DFT results

[r²SCAN on r²SCAN+rVV10 geometries] hydroxylated m-HfO2(001) at a bridging OH coverage of 7.6 nm⁻², surface O atom (bonded to H and 2 Hf, and to Hf of the adsorbate; donating an H bond to O; 0.5 Å below the adsorbate-free surface's top heavy atom) beside intact adsorbed HfCl4, surface concentration Γ = 0.95 nm⁻² (remark: partly dissociated, with a bond stretched by over 18%): Bader charge of O (ground state) = -1.34 e, Bader charge of O (with the core hole, counting its charge) = -1.06 e
[r2SCAN meta-GGA] monoclinic ZrO2 (P21/c), C on O's site next to Y on Zr's site, charge +3, on the O site with 3 Zr at 2.05 to 2.16 Å: Bader charge of O (one atom 1.5 Å from the defect's centre) = -1.32 e, Bader charge of O (one atom 2.0 Å from the defect's centre) = -1.38 e, Bader charge of O (one atom 2.4 Å from the defect's centre) = -1.33 e, Bader charge of Zr (one atom 2.5 Å from the defect's centre) = 2.61 e, Bader charge of O (one atom 2.9 Å from the defect's centre) = -1.31 e, Bader charge of Zr (one atom 3.0 Å from the defect's centre) = 2.60 e
[r²SCAN on r²SCAN+rVV10 geometries] α-cristobalite SiO2(101) with 4.9 single silanols per nm², O atom (in C2H6GaO3; bonded to 2 O) of the adsorbed product of the step O-GaMe2* + O3 → O-GaMe(OOOMe)* (earlier: GaMe3 binds at O-H and loses Me as CH4), coverage 0.61 per nm² (remark: the product may have lower forms; less sure, as electrons probably drifted into a level that the hole pulls down): Bader charge of O (with the core hole, counting its charge) = 0.02 e, adsorbate's gain of Bader electrons with the core hole (which overstates the charge transfer) = 0.15